Simulation summary

- Y2NiRuAl (Imm2): r2SCAN meta-GGA mean Bader basin volume (Y) 16.0 Å³, mean Bader basin volume (Ni) 22.4 Å³, mean Bader basin volume (Ru) 29.2 Å³, mean Bader basin volume (Al) 13.4 Å³
- In5Cl9 (R-3c): r2SCAN+rVV10 mean Bader basin volume (In) 23.7 Å³, mean Bader basin volume (Cl) 28.5 Å³
- Pd2TaAl (P4/mmm): r2SCAN meta-GGA mean Bader basin volume (Pd) 19.5 Å³, mean Bader basin volume (Ta) 15.2 Å³, mean Bader basin volume (Al) 6.0 Å³
- Zn2Br3Cl (Pmm2): r2SCAN+rVV10 mean Bader basin volume (Zn) 13.3 Å³, mean Bader basin volume (Br) 34.8 Å³, mean Bader basin volume (Cl) 30.2 Å³
- Sc3Te (Cmcm): r2SCAN meta-GGA mean Bader basin volume (Sc) 19.3 Å³, mean Bader basin volume (Te) 37.1 Å³
- YFeRu (Imma): r2SCAN meta-GGA mean Bader basin volume (Y) 14.8 Å³, mean Bader basin volume (Fe) 15.5 Å³, mean Bader basin volume (Ru) 21.6 Å³
- RaBeSiO4 (Cm): r2SCAN meta-GGA mean Bader basin volume (Ra) 28.4 Å³, mean Bader basin volume (Be) 1.3 Å³, mean Bader basin volume (Si) 2.8 Å³, mean Bader basin volume (O) 16.3 Å³
- NaUI6 (C2): r2SCAN+U mean Bader basin volume (Na) 10.4 Å³, mean Bader basin volume (U) 20.7 Å³, mean Bader basin volume (I) 54.0 Å³
- Sr3In2Bi4 (Pnnm): r2SCAN+rVV10 mean Bader basin volume (Sr) 21.6 Å³, mean Bader basin volume (In) 29.1 Å³, mean Bader basin volume (Bi) 49.3 Å³
- CeMgAg (P-62m): r2SCAN meta-GGA mean Bader basin volume (Ce) 25.7 Å³, mean Bader basin volume (Mg) 11.3 Å³, mean Bader basin volume (Ag) 39.8 Å³
- CaLaPd4 (F-43m): r2SCAN meta-GGA mean Bader basin volume (Ca) 13.4 Å³, mean Bader basin volume (La) 21.5 Å³, mean Bader basin volume (Pd) 20.4 Å³
- Mg2Cu3P (P63/mmc): r2SCAN meta-GGA mean Bader basin volume (Mg) 5.9 Å³, mean Bader basin volume (Cu) 16.7 Å³, mean Bader basin volume (P) 21.2 Å³
- Sc3Sb2O2 (C2/m): r2SCAN meta-GGA mean Bader basin volume (Sc) 10.7 Å³, mean Bader basin volume (Sb) 38.7 Å³, mean Bader basin volume (O) 13.4 Å³
- Ag5BiO4 (P21/c): r2SCAN meta-GGA mean Bader basin volume (Ag) 19.6 Å³, mean Bader basin volume (Bi) 18.4 Å³, mean Bader basin volume (O) 12.1 Å³
- ZrNb2 (P63/mmc): r2SCAN meta-GGA mean Bader basin volume (Zr) 17.1 Å³, mean Bader basin volume (Nb) 21.5 Å³
- C15H8ClFO2 (P-1): r2SCAN+rVV10 mean Bader basin volume (C) 10.1 Å³, mean Bader basin volume (H) 6.3 Å³, mean Bader basin volume (O) 16.3 Å³, mean Bader basin volume (Cl) 29.6 Å³, mean Bader basin volume (F) 15.8 Å³